DFT results

Formula  System  Functional  Remark  Mean bond length ⟨r⟩ of the stretching bonds [Å]
Si(001)-2×1 with all other surface sites capped by H  band of the symmetric Si-H stretch of SiH2 bonded to Cl and Si (one mode per cell) at the reacting site after the step SiH2Cl2(g) → SiH2Cl* + Cl* (at the two atoms of one dimer (bare Si and bare Si)), 2.4 nm² cell  rev-vdW-DF2  the product may have lower forms  1.496
amorphous SiO2 with 4.1 OH per nm²  band of the Si-O stretch of OH bonded to Si (mixed with the motion of the slab's own bonds; the lower in wavenumber of 2 such; one mode per cell) at the reacting site before the step O-H* + SiPh(OMe)3 → O-SiPh(OMe)2* + MeOH, 1.5 nm² cell  rev-vdW-DF2  one small patch, and a learned potential made the glass  1.649
β-Si3N4(0001) surface terminated with 6.0 NH2 and 6.0 NH per nm²  band of the antisymmetric C-H stretch of CH3 bonded to O (mixed with the symmetric C-H stretch of CH3 bonded to C; 2 modes per cell) at the reacting site after the step N-H* + Hf(MeCp)2Me(OMe) → N-Hf(MeCp)2(OMe)* + CH4, 1.5 nm² cell  DFT (PBEsol)  the product may have lower forms  1.109
hydroxylated (-111) face of monoclinic-phase HfO2 with singly coordinated OH at 2.3 nm⁻² and bridging OH at 2.3 nm⁻²  band of the O-H stretch of hydrogen-bonded OH bonded to two Hf (2 modes per cell) at the reacting site before the step O-H* + MoO2Cl2 → O-MoO2Cl* + HCl, 1.3 nm² cell  DFT (PBEsol)  -  1.030